Cd5Se2Te3 [Cm] by PET-OMAD-S+D3(BJ) (machine-learned potential) → E_f -0.35 eV/atom
CoNiCu intermetallic [C2/m], (100) surface, 6.1 Å thin film by PBEsol → surface formation energy 2.63 J/m2